Calculated properties

1. rock salt GaN (space group Fm-3m, cubic), Ga-site Be (Be_{Ga}), 1 of 27 replaced: DFT-r2SCAN substitution energy 0.5 eV
2. TiVAs (space group P4/nmm, tetragonal), (100)-oriented surface, 8.9 Å thin film: DFT-r2SCAN work function 4.0 eV
3. ordered Cu2Te0.5Se2.5 (space group Pmmn, orthorhombic), neutral Se vacancy (V_{Se}) (next to 4 Cu), 40-atom supercell, referenced to the pure elements: DFT (LDA) (remark: doubtful: it includes the strain energy of another functional's geometry) defect formation energy 1.1 eV
4. Ta7Mo (space group I4/mmm, tetragonal), (100)-oriented surface, 9.2 Å thin film: DFT-HSE06 (remark: doubtful: it includes the strain energy of another functional's geometry) surface energy 2.6 J/m²